First-principles data

crystal	symmetry	system	functional	result	lab value
Sc-Au compound Sc2Au	Pnma, no. 62	(010) surface	r2SCAN	vacuum work function 3.63 eV	-
ThCr2Si2-type SrCo2Si2	I4/mmm	-	r2SCAN+rVV10	formation energy -0.46 eV atom⁻¹	-
ditungsten boride	I4/mcm, no. 140	-	r2SCAN+rVV10	formation energy -0.28 eV atom⁻¹	formation enthalpy -0.226 eV/atom (tetragonal C16 CuAl2-type, 298 K)
Li-Sn compound LiSn3	I4/mmm, no. 139	(114) surface	r2SCAN+rVV10	surface energy γ 0.49 J m⁻²	-
Heusler Ni2LiGe	Fm-3m, no. 225	(331) surface, non-spin-polarized	r2SCAN	surface energy γ 1.28 J m⁻²	-
fcc copper	-	-	r2SCAN	magnetization M 0.00 μB per atom	-
AlB2-type zirconium diboride	-	(10-11) surface	r2SCAN+rVV10	surface energy γ 3.22 J m⁻²	-
diamond cubic Si	Fd-3m	(211) surface	r2SCAN	surface energy γ 1.66 J m⁻²	Si (Fd-3m): surface energy 1.24 J/m²
LaGeBr	P-3m1, no. 164	-	r2SCAN+rVV10	interlayer slip barrier per unit area 1.53 meV Å⁻²; barrier height for layer gliding (at the higher-barrier gap where there are two) 1.53 meV Å⁻²	-
scandium gold silicide (ScAuSi)	P-6m2, no. 187	-	r2SCAN	surface energy for the energetically favored orientation and termination 0.85 J m⁻²; electron work function for the energetically most favorable surface orientation and termination 4.67 eV	-
wolframite-type scandium tantalate	-	neutral oxygen vacancy (VO), O-rich chemical potentials	r2SCAN	energy of formation 6.57 eV	-
aluminum silicide (AlSi31)	I-43m, no. 217	(411) surface	r2SCAN	surface energy γ 1.54 J m⁻²	-
scandium gold germanide (ScAuGe)	P6_3mc, no. 186	(10-13) surface	r2SCAN	surface energy γ 1.30 J m⁻²	-
Zr-Ir-Zn compound Zr2Ir2Zn	Immm, no. 71	-	r2SCAN	density 11.74 g/cm^3; energy relative to competing phases 81 meV/atom; cohesive energy per atom 6.21 eV atom⁻¹; density of states at the Fermi level 0.84 per eV per atom	-
Li-Rh-Al compound LiRhAl2	Fm-3m, no. 225	-	r2SCAN+rVV10	formation energy -0.72 eV atom⁻¹	-
AuSr2O2I	R-3m, no. 166	(10-17) surface	r2SCAN+rVV10	surface energy γ 0.58 J m⁻²	-